trigonal InNa3Cl6, (0001) facet, 12.4 Å thick film / HSE12s / ionization potential 9.46 eV
CdNa6Ge2 (C2/m, No. 12), (010) facet, 5.2 Å thick film / HSE12s / work function 2.37 eV
Ga2S2Te (Cc, No. 9), (010) facet, 13.9 Å thick film / r2SCAN / ionization potential 5.67 eV
SnNiU (F-43m, No. 216), Zn_Ni center, 1 in every 8 substituted / HSE06 (remark: doubtful: it includes the strain energy of another functional's geometry) / substitution energy -4.48 eV
Zr4VIrGa2 (I4/mmm) / HSEsol (remark: doubtful: it includes the strain energy of another functional's geometry) / energy of mixing from Zr5IrGa2 and V5IrGa2 in the I4/mmm structure -91.70 meV/atom
AlGa3Zn4Ca2 (C222, No. 21), In_Ga center (5-fold site), 1 in every 9 substituted / r2SCAN / lattice constant a 5.871 Å / lattice constant b 5.887 Å / lattice constant c 11.05 Å / mean distance from the doped site to its 5 nearest neighbours 2.671 Å / change in volume per atom 1.737 %
Ga2CaBaSi2 (P6_3/mmc, No. 194), neutral V_Si center, 36-atom host supercell / PBEsol / density of states within about 0.4 eV of the Fermi level 0.416 states/eV per atom
RhCs2F4Cl2 (I4/mmm, No. 139), (100) facet, 13.8 Å thick film / PBEsol / magnetic moment 0.11 μB/atom